## MnSe$_2$O$_5$ in C2/c
r²SCAN+U results
percentage lattice strain Δa/a at 1% volume dilatation: 0.20
percent change in lattice parameter b per 1% change in volume: 0.09
percentage lattice strain Δc/c at 1% volume dilatation: 0.58

## LaCuO3 in R-3c
r2SCAN results
percentage lattice strain Δa/a at 1% volume dilatation: 0.35
percentage lattice strain Δc/c at 1% volume dilatation: 0.30

## Ge$_4$TeSe$_3$ in R3m
r²SCAN+rVV10 results
percentage lattice strain Δa/a at 1% volume dilatation: 0.06
percentage lattice strain Δc/c at 1% volume dilatation: 0.87

## Sc$_6$MoO$_{12}$ in R$\bar{3}$
r2SCAN results
percentage lattice strain Δa/a at 1% volume dilatation: 0.35
percentage lattice strain Δc/c at 1% volume dilatation: 0.30

## BaSr$_2$Sb$_2$ in P$\bar{3}$m1
r²SCAN+rVV10 results
percentage lattice strain Δa/a at 1% volume dilatation: 0.01
percentage lattice strain Δc/c at 1% volume dilatation: 0.98

## CeCoGeH in P4/nmm
r2SCAN results
percentage lattice strain Δa/a at 1% volume dilatation: 0.21
percentage lattice strain Δc/c at 1% volume dilatation: 0.58

## Ba$_4$HfO$_6$ in R$\bar{3}$c
r2SCAN results
percentage lattice strain Δa/a at 1% volume dilatation: 0.38
percentage lattice strain Δc/c at 1% volume dilatation: 0.25

## Ba4LaTiNb3O15 in P3m1
r2SCAN results
percentage lattice strain Δa/a at 1% volume dilatation: 0.27
percentage lattice strain Δc/c at 1% volume dilatation: 0.45

## Zr$_3$AlC in Cmcm
r2SCAN results
percentage lattice strain Δa/a at 1% volume dilatation: 0.29
percent change in lattice parameter b per 1% change in volume: 0.42
percentage lattice strain Δc/c at 1% volume dilatation: 0.29

## zircon-type HfSiO$_4$
r2SCAN results
percentage lattice strain Δa/a at 1% volume dilatation: 0.39
percentage lattice strain Δc/c at 1% volume dilatation: 0.22

## NaTi$_2$(PO$_4$)$_3$ in R$\bar{3}$c
r2SCAN results
percentage lattice strain Δa/a at 1% volume dilatation: 0.21
percentage lattice strain Δc/c at 1% volume dilatation: 0.57

## Zr6N in P-31m
r2SCAN results
percentage lattice strain Δa/a at 1% volume dilatation: 0.33
percentage lattice strain Δc/c at 1% volume dilatation: 0.34

## Yb$_2$Sn in P6$_3$/mmc
r2SCAN results
percentage lattice strain Δa/a at 1% volume dilatation: 0.27
percentage lattice strain Δc/c at 1% volume dilatation: 0.45

## ZrPtAl in P$\bar{6}$2m
r2SCAN results
percentage lattice strain Δa/a at 1% volume dilatation: 0.40
percentage lattice strain Δc/c at 1% volume dilatation: 0.20

## Ba5P9 in Fdd2
r²SCAN+rVV10 results
percentage lattice strain Δa/a at 1% volume dilatation: 0.23
percent change in lattice parameter b per 1% change in volume: 0.40
percentage lattice strain Δc/c at 1% volume dilatation: 0.37

## BiAl2Te4 (bismuth aluminum telluride) in P4/nnc, no. 126
r²SCAN+rVV10 results
percentage lattice strain Δa/a at 1% volume dilatation: 0.41
percentage lattice strain Δc/c at 1% volume dilatation: 0.18